Simulation summary

## a shorted capacitor of wurtzite Zn0.67Mg0.33O (0001) between Al-ended CoAl(001) electrodes, 8 cation planes thick, ordered alloy with zigzag chains of the rarer cation, CsCl-type CoAl strained to fit the film, single domain
r2SCAN+rVV10 results
remark: not checked against measurements; an interface reacted; carriers spilled into the film in r2SCAN+rVV10, so barriers and fields reflect a pinned band edge, not the interface
normal component of the zero-field polarization for the geometry of the film's central layers, measured from the centrosymmetric layered hexagonal structure: 82.3 μC cm⁻²

## short-circuited bottom SrRuO3(001) (SrO-terminated) / tetragonal P4mm PbTiO3(001) / top Au(001) capacitor, 17 cation planes thick, ending in TiO2, cubic perovskite SrRuO3 and fcc Au strained to fit the film, abrupt single-domain model, polarized away from the top interface
r2SCAN+rVV10 results
remark: not checked against measurements; the top electrode is strained by up to 5.7%; carriers spilled into the film in r2SCAN+rVV10, so barriers and fields reflect a pinned band edge, not the interface
normal component of the zero-field polarisation for the structure at the film's mid-thickness: 63.6 μC cm⁻²

## short-circuited Mo(110)/Hf0.5Zr0.5O2(001)/Mo(110) capacitor with a polar Pca2_1 film, 8 cation planes thick, ordered alloy, bcc Mo strained to fit the film, abrupt single-domain model, polarization counted from cubic fluorite, with Mo in place of all the outermost cations and 1 O added for each outermost cation at its top interface, polarized away from the top interface
r2SCAN+rVV10 results
remark: not checked against measurements; the film became distorted at an interface
out-of-plane zero-field polarization of the structure at the film center, relative to cubic fluorite: 41.5 μC cm⁻²
relative change in out-of-plane lattice spacing from bulk to film center at the same in-plane lattice: 0.3 %
mean bulk cation–anion polar displacement along the out-of-plane direction: 0.29 angstrom

## short-circuited TiN(111)/Pca2_1-Hf0.5Zr0.5O2(001)/TiN(111) heterostructure with each electrode terminated by its Ti plane, 8 cation planes thick, ordered alloy, rock-salt TiN strained to fit the film, single domain, polarization counted from cubic fluorite, with Si in place of all the outermost cations at its top interface, polarized away from the top interface
r2SCAN+rVV10 results
remark: not checked against measurements; an interface reacted; the film became distorted at an interface
out-of-plane zero-field polarization of the structure at the film center, relative to cubic fluorite: 43.3 μC cm⁻²
electric displacement field at the center of the film: 40.0 μC cm⁻²
relative change in out-of-plane lattice spacing from bulk to film center at the same in-plane lattice: 0.3 %